DFT results

[DFT (r2SCAN)] Ag3Bi2SbS6 (P-3m1): V/N = 21.9 Å^3/atom
[non-SCC DFTB (tight binding)] β-tridymite SiO2 (P63/mmc), -0.8% biaxial strain in the (10-10) plane: E_strain = 1.563 meV atom⁻¹, direction-averaged in-plane stress σip (positive for tension) = -1.929 GPa